First-principles data

SrCuPuS$_{4}$ (P2$_{1}$/m, monoclinic) by hybrid DFT (HSE06) => theoretical band gap 0.00 eV
Li$_{2}$HfS$_{3}$ (C2/c, monoclinic) by hybrid DFT (HSE06) => theoretical band gap 2.25 eV
TaSiTe (P4/nmm) by r²SCAN+rVV10 => theoretical band gap 0.00 eV
Ca$_{2}$PbHfO$_{6}$ (P2$_{1}$/c, monoclinic) by hybrid DFT (HSE06) => theoretical band gap 3.90 eV
Y3CrPd12 (P4/mmm) by DFT (r2SCAN) => theoretical band gap 0.00 eV
Y(SO4)(OH) (P21/c) by hybrid DFT (HSE06) => theoretical band gap 7.56 eV
Y$_{2}$ZnO$_{4}$ (C2/m, monoclinic) by hybrid DFT (HSE06) => theoretical band gap 4.63 eV
YAlCO (R-3m) by hybrid DFT (HSE06) => theoretical band gap 1.26 eV
Sn$_{6}$As$_{2}$Te$_{3}$Se (C2/m, monoclinic) by hybrid DFT (HSE06) => theoretical band gap 0.00 eV
AuSb$_{2}$O$_{6}$ (P2$_{1}$/c, monoclinic) by DFT (r2SCAN) => theoretical band gap 0.00 eV
Rb$_{3}$NpGe$_{2}$O$_{8}$ (C2/m, monoclinic) by DFT (r2SCAN) => theoretical band gap 1.15 eV
RbAgUS$_{3}$ (Cmcm, orthorhombic) by hybrid DFT (HSE06) => theoretical band gap 2.38 eV